The Si_Hf–Sc_Hf center in monoclinic hafnium(IV) oxide (P2_1/c, monoclinic) (charge -1, C1 symmetry, local vibrational mode: the 2nd highest of 2, mainly a stretch of O-Si) was studied in r2SCAN meta-GGA (remark: its lab check passed, but had no case like this; may lie within the host's longitudinal optical band), where its change in harmonic wavenumber when the defect's silicon-28 atom is replaced by silicon-30 equals -6.2 cm⁻¹ and its ¹⁶O → ¹⁸O isotope shift of the harmonic frequency for an O atom 1.67 Å from the defect Si atom equals -22.9 cm⁻¹.
The reaction SiH3* + H* → SiH4(g) (recombinative desorption) at an adatom and the nearest rest atom (N-SiH3 and Ga-H) on 2×2-reconstructed GaN(0001) with N adatoms and H termination outside the reaction site (surface cell area 1.05 nm²) was studied in r²SCAN+rVV10, where its TS distance between the Si and H atoms that become bonded equals 1.54 angstrom, its d(N–Si) at the TS (bond cleaved) equals 2.71 angstrom, its d(Ga–H) at the TS (bond cleaved) equals 2.12 angstrom and its lower bound on the imaginary frequency of the transition state equals 74 cm⁻¹.
a vacuum-separated Hf0.5Zr0.5O2 (101) slab containing 5 cation planes and constructed from the tetragonal structure (space group P42/nmc) (Miller indices referred to a 3.6 × 3.6 × 5.2 Å cell, alternating Hf and Zr planes, 3 NH3 adsorbed per 45 Å² cell on each surface) was studied in r²SCAN+rVV10 (remark: not checked against measurements; it may have no barrier to the lower form; some molecules are loosely bound and turn easily; sensitive to the arrangement of H; only metastable), where its average bond distance d_avg on the lower-vacuum-level face for NH2 coordinated by 1 cation equals 2.19 angstrom, its mean q_Bader of NH2 bound to 1 cation (face with lower E_vac) equals -0.64 e, its average bond distance d_avg on the lower-vacuum-level face for NH3 coordinated by 1 cation equals 2.41 angstrom, its mean q_Bader of NH3 bound to 1 cation (face with lower E_vac) equals 0.04 e, its average bond length d_avg of O coordinated to 2 metal atoms at the surface with lower E_vac equals 2.01 angstrom and its average net charge from Bader partitioning for oxygen bonded to 2 cations at the surface with the lower vacuum energy level equals -1.29 e.
A C atom (bonded to 3 H and N; 5.1 Å above the adsorbate-free surface's top heavy atom; one of 4 alike) of intact adsorbed Sn(NMe2)4 on bare Mo(110) slab (at a coverage of 0.89/nm²) was studied in RPBE ΔSCF on r²SCAN+rVV10 geometries (remark: its lab check passed, but had no case like this; at best metastable, as a reacted form is lower; the hole is probably overscreened in this small cell; a charge-transfer final state, so the main line may lie higher), where its C 1s binding energy (referenced to the Fermi level, calibrated to one measured line) equals 285.62 eV.
The etch step (*Ge)(*Si)SiCl2 + Cl(g) → (*Si)SiCl3 + *Ge• (Cl• breaking the Si-Ge back bond, from the Si side; once the site has reacted with 1 Cl2; Ge in place of one of the site's Si neighbours) on mono-Cl-terminated Si(100)-(2×1) (one Cl bonded to each dimer atom) (surface unit cell of 1.18 nm²) was studied in RPBE//r²SCAN+rVV10 (remark: r2SCAN+rVV10 missed its lab check on barriers; includes the strain of a crowded layer; semilocal DFT tends to lower or remove radicals' barriers; without the halogen atom's spin-orbit coupling), where its transition state energy with respect to the separated reactants equals 0.08 eV.
The reaction [C6H5S]* + MoO2Cl2 → Cl* + [C6H5S]MoO2Cl at a full inhibitor layer of benzenethiol (bound by PhSH + NH2* → C6H5S* + NH3; 3.4 per nm²) on amorphous Si3N4 with 4.3 NH2 and 4.3 NH per nm² (1.16 nm² cell, gas at 10 Pa) was studied in transition-state theory on rev-vdW-DF2//r²SCAN+rVV10 (remark: not checked against measurements; its edge-sharing tetrahedra may be unusually reactive; one patch of a glass that a learned potential made; the slab has a lower form; with estimated vibrations), where its base-10 logarithm of the unimolecular rate constant from the adsorbed state in s⁻¹ at 400 °C equals 0.8.
Within RPBE on r²SCAN geometries, Sn on Rh's site at the top of the slip by 1/6[11-2] on (111) in elemental rhodium (Rh) (Fm-3m, cubic) (remark: not checked against measurements) is found to have an E_seg at the site nearest the fault plane, negative for binding of -0.164 eV.
Within ωB97M-V//r²SCAN+rVV10, the reaction O-H* + O-Hf(NMe2)3* → (O)2Hf(NMe2)2* + HNMe2 (later ligand exchange; following O-H* + Hf(NMe2)4 → O-Hf(NMe2)3* + HNMe2; the grafted Hf is bonded to one O and one OH of the surface) on amorphous Ta2O5 with 4.7 OH per nm² (1.27 nm² cell) (remark: r2SCAN+rVV10 missed its lab check on barriers; one patch of a glass that a learned potential made) is found to have an activation barrier relative to the start of the reaction pathway of 0.90 eV, a reverse barrier from the adsorbed products of 1.33 eV and an energetic span of the reaction path, desorption included (largest rise from any state to a later one) of 1.86 eV.
Within r²SCAN-D4//ωB97X-D3(BJ), the gas-phase reaction Hf(CH3)2Cp2 + B(OH)(OSiH3)2 → Hf(OB(OSiH3)2)(CH3)Cp2 + CH4 (second reactant: a molecular model of boron's hydroxyl; surface modeled: silica) (remark: not checked against measurements) is found to have an enthalpy barrier at 298 K with respect to the free reactants on the singlet potential energy surface of 14.2 kJ mol⁻¹.
Within scalar-relativistic Hartree-Fock, a two-atom system of uncharged Sr and W in free space (zero of energy at infinitely separated atoms, lowest electronic state obtained) (remark: not checked against measurements; lacks spin-orbit coupling, which matters here) is found to have an interatomic potential energy U(r) at r = 1.1 Å of 151.9 eV, an interatomic potential energy U(r) at r = 1.2 Å of 100.3 eV, an interatomic potential energy U(r) at r = 1.3 Å of 67.62 eV, an interatomic potential energy U(r) at r = 1.4 Å of 46.02 eV, an interatomic potential energy U(r) at r = 1.5 Å of 31.47 eV and an interatomic potential energy U(r) at r = 1.6 Å of 21.87 eV.
Within r²SCAN on r²SCAN+rVV10 geometries, intact adsorbed MeCHO on dried a-SiO2 slab with a free OH coverage of 1.4 nm⁻² and strained Si exposed at the surface (at a coverage of 0.69/nm²) (remark: one small patch, and a learned potential made the glass; the surface is metastable, as it has a lower form; at best metastable, as a reacted form is lower) is found to have an adsorption-induced vacuum level shift ΔE_vac (relative to the surface without adsorbate) of -1.05 eV.
Within r²SCAN-D4//ωB97X-D3(BJ), the gas-phase reaction HfCpCl3 + Si(OH)(CH3)(OSiH3)2 → Hf(OSi(CH3)(OSiH3)2)Cl3 + CpH (second reactant: a molecular model of a silanol beside a methyl; surface modeled: a low-k organosilicate) (remark: not checked against measurements; another of the model's groups binds in the highest saddle, which may lie too low) is found to have an enthalpy barrier at 298 K with respect to the free reactants on the singlet potential energy surface of 33.7 kJ mol⁻¹.
The reaction HfCp(NMe2)3 → C11H22HfN3* + H* (by C-H scission; HfCp(NMe2)3 = (cyclopentadienyl)tris(dimethylamido)hafnium) at a full inhibitor layer of CF3COOH (bound by CF3COOH → C2O2F3* + ½ H2; 6.3 per nm²), less one molecule per cell, on Ru(0001) (clean surface) (10 Pa gas pressure, 1.57 nm² cell) was studied in transition-state theory on r²SCAN+rVV10 (remark: not checked against measurements; the adsorbed precursor is ionized, so this holds only at about one per cell; with estimated vibrations), where its activation energy for reaction out of the adsorbed state from the Arrhenius equation at 250 °C equals 1.17 eV, its log10 of the forward prefactor in s⁻¹ at 250 °C, with the adsorbed state as the initial state equals 8.4 and its base-10 logarithm of the unimolecular rate constant from the adsorbed state in s⁻¹ at 250 °C equals -2.9.
The reaction Ru(dmpd)2 → C14H21Ru* + H* (by C-H scission; Ru(dmpd)2 = bis(2,4-dimethylpentadienyl)ruthenium) on amorphous WO3 with 4.1 OH per nm² (a model of tungsten's native oxide) (1.46 nm² cell) was studied in r²SCAN+rVV10 (remark: an unconfirmed saddle; one patch of a glass that a learned potential made), where its lower bound on the imaginary frequency of the transition state equals 1371 cm⁻¹.
initially bare wurtzite ZnO(10-10), after adsorbing 0.7 HCl per nm² (1.34 nm² cell) was studied in r²SCAN+rVV10, where its number of broken back bonds per cell equals 0.0.
Within ωB97X-D3(BJ), gaseous C2F⁻ (singlet, anion of: fluoroethynyl radical) is found to have an ω_1 (harmonic, 4 modes in ascending order) of 336 cm⁻¹, an ω_2 (harmonic, 4 modes in ascending order) of 337 cm⁻¹, an ω_3 (harmonic, 4 modes in ascending order) of 941 cm⁻¹ and an ω_4 (harmonic, 4 modes in ascending order) of 2114 cm⁻¹.